Simulation summary

compound & space group & system & functional & remark & ⁹¹Zr anisotropic hyperfine coupling constant b (A∥ = a + 2b) [MHz] \\
\hline
HfO₄Zr & Pc, No. 7 & complex of a Ta-for-Hf substitution and a N-for-O substitution, polar orthorhombic phase, Hf and Zr in alternate (001) planes, charge +1, spin 1/2, on the O site with 2 Hf and 1 Zr at a mean 2.11 Å, about C1 symmetry, nucleus: Zr with 6 O at 2.03 to 2.26 Å and 1 N at 2.28 Å, 2.28 Å from the atom with the most spin & PBEsol on HSE06 geometries & hardly checked against measurements for such a metal; this charge is never the stable one; the isotropic part lacks core polarization & -0.41 \\
monoclinic O₂Zr & - & complex of H in an interstitial position and a Nb-for-Zr substitution, charge +1, spin 1/2, about C1 symmetry, nucleus: Zr with 7 O at 2.05 to 2.26 Å, 3.41 Å from the atom with the most spin & DD-PBE0 on HSE06 geometries & hardly checked against measurements for such a metal; the isotropic part lacks core polarization & 0.50 \\